DFT results

Within transition-state theory on optB88-vdW//r²SCAN+rVV10, the reaction HfCl4 → HfCl3* + Cl* at a full inhibitor layer of butanal (bound by butanal → C4H7O* + ½ H2; 5.9 per nm²) on pristine Mo(110) (1.54 nm² cell, gas at 10 Pa) (remark: not checked against measurements; a product has no bond to the surface, and might desorb; from a constrained structure, not a true saddle; includes a rearrangement of the surface; the top may be a constrained point on the way into the layer; with estimated vibrations) is found to have a log10 of the reverse rate constant in s⁻¹ (250 °C) of -0.5.

The reaction Mo(CO)6 → Mo(CO)5* + CO* at a full inhibitor layer of trimethoxy(propyl)silane (bound by Si(nPr)(OMe)3 → SiC5H13O2* + CH2O* + ½ H2; 2.0 per nm²), less one molecule per cell, on pristine W(110) (1.48 nm² cell, gas at 10 Pa) was studied in transition-state theory on rev-vdW-DF2//r²SCAN+rVV10 (remark: not checked against measurements; from a constrained structure, not a true saddle; the reference layer relaxed to a lower form; with estimated vibrations), where its log10 of the reverse rate constant in s⁻¹ (250 °C) equals 9.0 and its log10 of the reaction probability per collision (250 °C) equals 0.0.